formula & space group & case & method & remark & result \\
\hline
the gas-phase dissociation InMe2(Me-amd) → InMe(Me-amd) + CH3 & - & Me-amd: N,N'-dimethylacetamidinato & ωB97M-V//ωB97X-D3(BJ) & not checked against measurements & bond dissociation energy (BDE) at 0 K 2.82 eV \\
a-InGaZnO$_4$ obtained at a quenching rate of 3 K ps⁻¹ & - & Zn atom (bonded to 4 O; 2.78 Å from the defect) at an O vacancy holding two H (charge 0; as two H on metals; the missing O was bonded to 2 In, 1 Ga and 1 Zn; nearest metals Ga at 1.7 Å, Zn at 2.0 Å, In at 2.2 Å, In at 2.6 Å and Zn at 3.3 Å) & r2SCAN meta-GGA & such values missed their lab check; a learned potential made the glass & zinc-67 quadrupolar coupling C_Q -16.1 MHz; asymmetry parameter η of the electric field gradient tensor 0.14 \\
zinc-blende aluminum phosphide & - & antimony substitutional on aluminum & r²SCAN with HSE06 band edges & - & double donor level (2+/+) above E$_v$ 1.21 eV; double donor level (2+/+) below E$_c$ 1.07 eV; donor level (+/0) above E$_v$ 1.73 eV; donor level (+/0) below E$_c$ 0.55 eV \\
iridium & Fm-3m, #225 & freestanding (110) thin film (t = 1.09 nm), slab of 8 atomic layers, ordered N adlayer (9.5 atoms/nm²) on the top surface & PBEsol on rescaled r²SCAN geometries & not checked against measurements & surface binding energy per adsorbed N atom with respect to ½ N$_2$ (negative if favourable, not ZPE-corrected) 0.31 eV \\
bare Cu(111) & - & surface Cu atom (bonded to 9 Cu, and to N of the adsorbate; 0.2 Å above the adsorbate-free surface's top heavy atom) beside intact adsorbed pyridine, coverage 1.14 per nm² & r²SCAN ΔSCF on r²SCAN+rVV10 geometries & its lab check passed, but had no case like this & BE(Cu 2p3/2) relative to the Fermi edge with single-line experimental calibration 932.53 eV; Cu 2p3/2 binding energy shift relative to the substrate peak -0.28 eV; initial-state contribution to the Cu 2p3/2 core-level shift relative to the substrate peak -0.16 eV; core-hole screening contribution to the Cu 2p3/2 BE shift relative to the substrate signal -0.12 eV \\
corundum (alumina) & - & complex of a chlorine substitutional on oxygen and an aluminum-site vacancy, charge +1, spin 1/2, about C1 symmetry, nucleus: Al with 5 O at 1.77 to 2.05 Å and 1 Cl at 2.57 Å, 4.8 Å from the atom with the most spin & DD-PBE0 on HSE06 geometries & the ground state is unsure & ²⁷Al quadrupolar coupling constant 6.45 MHz; atomic spin population (Voronoi partitioning) 0.008 electrons \\
silicon-I & - & complex of germanium at a substitutional site and an oxygen interstitial, charge 0, atom: Ge with 4 Si at 2.37 to 2.40 Å, part of the defect & PBEsol ΔSCF on r²SCAN geometries & such values missed their lab check; one k-point can split like atoms by about 0.3 eV & Ge 2p core-level shift with respect to Ge_Si in the 0 charge state -0.09 eV \\
amorphous oxide of In and Zn in the atomic ratio 5:1 & - & In atom (neighbours O at 2.10, 2.13, 2.13, 2.18 and 2.19 Å; H at 2.12 Å; nearest metal Zn at 3.07 Å; 2.12 Å from the defect) at interstitial H (charge 0; as H on metal; nearest metals In at 2.0 Å, In at 2.1 Å, Zn at 3.1 Å, In at 3.2 Å and In at 3.5 Å) & HSE06 on r²SCAN geometries & a learned potential made the glass; the structure isn't a minimum in HSE06; this method's Ga and In couplings were 30 to 70% too small in two measured radicals; the isotropic part lacks core polarization; this form is never the stable one in HSE06 & isotropic hyperfine interaction with the indium-115 nucleus -290 MHz; smallest-magnitude principal value of the ¹¹⁵In hyperfine tensor -258 MHz; intermediate-magnitude principal value of the ¹¹⁵In hyperfine tensor -303 MHz; ¹¹⁵In HFCC (largest-magnitude principal component) -310 MHz \\
gas-phase ligand exchange Cu(Me-amd) + Al(CH3)3 → Cu(CH3) + Al(Me-amd)(CH3)2 & - & Me-amd: N,N'-dimethylacetamidinate & transition-state theory with Eckart tunneling on PBE0-D3(BJ)//ωB97X-D3(BJ) & not checked against measurements; in ωB97M-V at 300 °C it's limited by collisions, so only an upper bound; overstated, as the saddle lies below the reactants & base-10 logarithm of the limiting high-pressure rate constant k$_∞$ in cm³ molecule⁻¹ s⁻¹ at 100 °C -9.5; base-10 logarithm of the limiting high-pressure rate constant k$_∞$ in cm³ molecule⁻¹ s⁻¹ at 200 °C -9.4; base-10 logarithm of the limiting high-pressure rate constant k$_∞$ in cm³ molecule⁻¹ s⁻¹ at 300 °C -9.4; base-10 logarithm of the limiting high-pressure rate constant k$_∞$ in cm³ molecule⁻¹ s⁻¹ at 400 °C -9.4 \\
the reaction Cu(CH3CH(CH2)CH3)* → Cu(CH3C(CH2)CH3)* + H* on Al-terminated θ-CuAl2(001) & - & - & RPBE//rev-vdW-DF2 & the barrier may be too low, as DFT didn't follow the whole path & intrinsic activation energy of the surface step, from the adsorbed reactant 0.86 eV \\
CoCp2 adsorbed on α-cristobalite SiO2(101) with 4.9 single silanols per nm² & - & molecular adsorbate, areal density 0.61 nm⁻² & r²SCAN+rVV10 & - & Bader net charge on the adsorbed molecule or its fragments 0.05 e; vacuum-level change caused by the adsorbate -0.43 eV; adsorbate spin magnetic moment from Hirshfeld partitioning (absolute value) 0.98 μ_B \\
cubic aluminum arsenide & - & zirconium substitutional on aluminum & DD-RSH-CAM & - & minimum Zr–As interatomic distance in charge state +1 2.56 Å; off-center displacement of Zr (charge state +1) 0.13 Å \\
Si-N cleavage reaction in the SiN_x wet etch by aqueous NH$_3$ (model cluster Si(NH$_2$)$_3$-NHSiH$_3$) & - & 3 additional explicit H₂O, etchant at 1 mol L⁻¹, associative reaction path & ωB97M-V/SMD//B3LYP-D4 & this method missed its lab check & complexation free energy at 25 °C (reactant complex minus separated reactants) 21.4 kJ mol⁻¹; Gibbs free energy of the first transition state (Si-N bond formation) relative to the separated reactants at 25 °C 56.4 kJ mol⁻¹; free energy of intermediate 1 (adduct) at 25 °C with respect to the separated reactants 55.6 kJ mol⁻¹; Gibbs energy ΔG of the 2nd intermediate (addition complex) relative to the infinitely separated reactants at 25 °C 95.7 kJ mol⁻¹; ΔG‡ for Si-N cleavage with H transfer via TS3 measured from the separated reactants at 25 °C 109.7 kJ mol⁻¹; ΔG(separated reactants → product complex) at 25 °C 19.1 kJ mol⁻¹ \\
hcp Ru(0001) / D023 Al3Zr(114) junction & - & sequence from the lowest layer up, 28:3 near-coincidence of surface cells, strains within 1.1%, 13° rotation between one crystal's close-packed rows and the next's & r2SCAN meta-GGA & an idealized interface & d$_{int}$ between the lower Ru and the upper Al$_3$Zr 2.24 Å; shortest Ru-Al distance between the lower Ru and the upper Al$_3$Zr 2.42 Å; shortest Ru-Zr distance between the lower Ru and the upper Al$_3$Zr 2.49 Å \\
amorphous Ta$_2$O$_5$ surface bearing 4.7 OH groups per nm² & - & reaction C4H12NSi* + H2 → C4H13NSi + H* at a full inhibitor layer of bis(dimethylamino)dimethylsilane (bound by SiMe2(NMe2)2 + H* → SiC4H12N* + C2H7N; 3.1 per nm²), 1.27 nm² supercell & rev-vdW-DF2//r²SCAN+rVV10 & r2SCAN+rVV10 missed its lab check on layers' densities and losses; one patch of a glass that a learned potential made; the slab has a lower form & reaction energy from the separated reactants to the separated products 1.33 eV \\
dissociative attachment of a free electron to PH$_2$(OH) (gas phase, products PH(OH)⁻ and H) & - & - & ωB97M-V//ωB97X-D3(BJ) & not checked against measurements & thermochemical onset at 0 K 2.52 eV \\
electron-impact cracking of RuF₃(NH₂) gas to RuF₂(NH₂)⁺ + F + 2e⁻ & - & - & B2GP-PLYP-D3(BJ)//ωB97X-D3(BJ) & not checked against measurements; a ground state's spin is unsure; spin-contaminated & thermochemical onset at 0 K 12.50 eV \\
amorphous In-Ga-Zn oxide (In:Ga:Zn = 3:2:1) & - & O atom (bonded to 2 In and 2 Ga; 3.22 Å from the defect) at an O vacancy (charge 0; the missing O was bonded to 2 In and 1 Ga; nearest metals In at 1.8 Å, In at 2.3 Å, Ga at 2.6 Å, Ga at 3.0 Å and Ga at 3.3 Å) & LAK on r²SCAN geometries & such values missed their lab check; a learned potential made the glass; it may ionize in a larger cell & C_Q(¹⁷O) -2.50 MHz \\
clean W(110) & - & reaction C4H12NSi* + H2 → C4H13NSi + H* at a full inhibitor layer of bis(dimethylamino)dimethylsilane (bound by SiMe2(NMe2)2 → SiC4H12N* + C2H6N*; 1.3 per nm²), 1.48 nm² supercell & r²SCAN+rVV10 & this method missed its lab check on layers' densities and losses & reaction energy from the separated reactants to the separated products 1.51 eV \\
clean (110) surface of RuAl & - & C atom (bonded to 2 H, and to 2 Ru and Al of the surface) of intact adsorbed CH2, at a coverage of 1.00/nm² & RPBE ΔSCF on r²SCAN+rVV10 geometries & not checked against measurements & ΔBE(C 1s) vs. C bonded to 4 H in gas-phase CH$_4$, after adding the work function Φ of the adsorbate-free surface -3.07 eV \\
H atom transfer from adsorbed CH$_3$ to the Al-terminated Al$_3$Ta(110) surface, leaving CH$_2$* & - & - & r²SCAN+rVV10//rev-vdW-DF2 & the same calculation in rev-vdW-DF2 missed its lab check & intrinsic activation energy of the surface step, from the adsorbed reactant 1.48 eV \\
CHC* → CH* + C* on Si-terminated Mo$_5$Si$_3$(110) & - & - & harmonic transition-state theory on RPBE//rev-vdW-DF2 & the barrier may be far too high, as the path may not begin at the reactant's lowest pose & decadic logarithm of the forward rate coefficient in s⁻¹ at 200 °C -4.5; decadic logarithm of the forward rate coefficient in s⁻¹ at 300 °C -1.5; decadic logarithm of the forward rate coefficient in s⁻¹ at 400 °C 0.6; log10 k$_b$ (s⁻¹ per site, unit coverages) at 300 °C 1.5 \\
gas-phase dissociative electron attachment e⁻ + SeMe(SMe) → SeMe + SMe⁻ & - & - & r²SCAN-D4//ωB97X-D3(BJ) & not checked against measurements & thermochemical onset at 0 K 0.64 eV \\
aqueous cleavage of the Si-O bond of SiF2-O in the ring SiF2O(SiH2O)2 (a cluster model of strained SiO2) by acid hydrolysis with H3O⁺ & - & 3 additional explicit H₂O, etchant at 1 mol L⁻¹, associative reaction path & ωB97M-V/C-PCM//B3LYP-D4 & this method missed its lab check; the change with temperature is unreliable; probably too high, as the hydronium must stay beside the bond & lg(k/s⁻¹) per bond from Eyring theory at 80 °C and c(etchant) = 1 mol/L -0.7; lg(k/s⁻¹) per bond from Eyring theory at 160 °C and c(etchant) = 1 mol/L 0.0 \\